First-principles data

compound, space group, case, theory, result, observed
ordered Hf0.5Zr0.5As2, No. 31, "(100) slab, 7.3 Å slab", PBE, WF 4.36 eV, -
Li2ZnGe, No. 216, "(110) slab, 4.3 Å slab", PBEsol, WF 3.19 eV, -
monoclinic gallium(III) oxide, -, "N substituting for O (N_O) (site 3 of 3), N doping level: 8.33%", PBEsol, theoretical max. energy gap near EF 1.008 eV; theoretical energy of the lowest unoccupied state relative to the highest occupied state 0.893 eV, undoped Ga2O3 (C2/m): band gap = 4.9 eV (direct)
Cu2InAlO4, R-3m, "(11-20) surface, 6.1 Å film", PBEsol, ionisation energy 4.64 eV, -